Simulation summary

We ran HSE06 on the Zr-Si pair (Zr_Hf–Si_Hf) in polar orthorhombic hafnia (Pca2_1, No. 29) (charge state -1, total spin 1/2, approximate point group C1) (remark: the electron may be partly the host's own) and found that its spin population summed over all Hf atoms is 0.05 electrons, its spin population summed over all O atoms is 0.35 electrons, its spin population summed over all Si atoms is 0.60 electrons and its spin population summed over all Zr atoms is 0.01 electrons.